First-principles data

Crystal; Symmetry; System; Theory; Remark; E_f [eV]
Ni3Ti-type HfPd3; -; neutral Hf monovacancy (site 1 of 2), 32-atom supercell, Hf-rich conditions; PBEsol; -; 5.06
stishovite (SiO2); P42/mnm; neutral Si vacancy, 48-atom cell, O-rich; PBEsol; -; 6.00
Cs2Rb; Fmmm; neutral Rb vacancy, 27-atom cell, Rb-rich; PBEsol; -; 0.30
ordered Hf0.5Ti0.5Si2; Amm2, no. 38; neutral antisite Si on the Ti sublattice, 30-atom cell, μi = μi(pure element); PBE; doubtful: it includes the strain energy of another functional's geometry; 4.24
Mo4Se5S3; Cm; neutral Se vacancy (site 2 of 5), 24-atom cell, from the pure elements; r2SCAN+D3(BJ); -; 2.99
ordered Sc0.75Al0.25N; Pm-3m, no. 221; neutral O interstitial, 32-atom cell, μi = μi(pure element); PBE; doubtful: it includes the strain energy of another functional's geometry; 1.56
C14 HfAl2; P63/mmc; neutral Al-on-Hf antisite, 36-atom cell, Hf-rich; r2SCAN; -; 2.88
Pb6Zn2S3Se5; Pm, no. 6; neutral antisite Se on the S sublattice (next to 3 Zn), 32-atom cell, μi = μi(pure element); r2SCAN; -; -0.07
In2GaAlO6; P-6m2; neutral Li interstitial, 30-atom cell, from the pure elements; PBE; -; 0.32
ZrSeTe; P-6m2, no. 187; neutral antisite Te on the Se sublattice, 24-atom cell, μi = μi(pure element); SevenNet-0 (machine-learned potential); doubtful: it includes the strain energy of another functional's geometry; 0.67
ordered W0.5Mo0.5Se2; P-6m2, no. 187; neutral antisite Mo on the W sublattice, 24-atom cell, μi = μi(pure element); LDA; doubtful: it includes the strain energy of another functional's geometry; -0.39
ordered In0.5Ga0.5P; Pm, no. 6; neutral antisite Ga on the In sublattice (site 1 of 3), 24-atom cell, μi = μi(pure element); PBEsol; doubtful; -0.33